DFT results

- CdSnMg2O4 [Imm2]: MACE-MPA-0 (machine-learned potential) (remark: without LO-TO splitting) highest phonon wavenumber at q = 0 (without LO–TO splitting) 560 cm-1
- zinc thiogallate [P-42m]: PBEsol+D3 calculated smallest valence-to-conduction band gap at the same k-point 2.152 eV
- Pt3Fe [Pm-3m], using the Ni3Fe cell parameters: DFT-PBE elastic stiffness c12 695.8 GPa, elastic stiffness c44 378.0 GPa, maximum local spin moment 2.440 Bohr magnetons, Voigt-Reuss-Hill Poisson ratio ν_VRH 0.348, isotropic aggregate VP 6.990 km s⁻¹, transverse sound velocity vt of the polycrystalline aggregate 3.374 km s⁻¹ [measured: unstrained Pt3Fe (phase not stated): ordered moment = 3.3 μB (for Fe)]
- TiNbN2 [P4/mmm]: SevenNet-0 (machine-learned potential) heat of formation -1.36 eV per atom
- HfNiGeSi [Pm], (001)-plane biaxial strain: -2.4%: PET-OMat-S (machine-learned potential) V/N 15.3 Å³ per atom
- ScNbSn4 [I422], under biaxial strain of +1.5% in the (110) plane, other dimensions fixed: DFT-PBEsol ⟨dNN⟩ 2.937 Å, minimum first-shell coordination distance d_min of Sn 2.974 Å, d_max from Sn to its first coordination shell 3.740 Å
- Sc3In2N5 [I4/mmm]: DFT (LDA) electron effective mass 0.28 m_e
- rutile zinc fluoride [P42/mnm]: DFT-PBEsol bulk modulus B0 110 GPa [measured: bulk modulus = 105 GPa]
- RbKAu2 [Fm-3m]: optB88-vdW (remark: without LO-TO splitting) highest phonon wavenumber at q = 0 (without LO–TO splitting) 138 cm-1
- Zn2HfSiO6 [R3]: MACE-MPA-0 (machine-learned potential) (remark: without LO-TO splitting) highest phonon wavenumber at q = 0 (without LO–TO splitting) 672 cm-1
- CoZrP2 [P4/nmm], +2% axial strain in the [001] direction: revPBE density of electronic states g(E) within roughly 0.2 eV on either side of the Fermi level 0.603 states/eV per atom
- CaH2O2, sheet: PBEsol+D3(BJ) electron effective mass 0.63 m_e
- Ga4Te2SeS [Pm]: DFT (LDA) (remark: doubtful: it includes the strain energy of another functional's geometry) heat of formation -0.32 eV per atom
- Cd5Ge3H [I4/mcm]: DFT-PBE heat of formation 0.23 eV per atom
- Bi2GaInS6 [P-6m2], +3% uniaxial strain along [0001]: GLLB-SC harmonic mean of the directional hole effective masses 0.689 m_e
- BaCaTi2O6 [P4/mmm], P4/mmm order with 33% unlike pairs: MACE-MPA-0 (machine-learned potential) energy difference ΔE with respect to the Fm-3m ordered configuration -16.70 meV/atom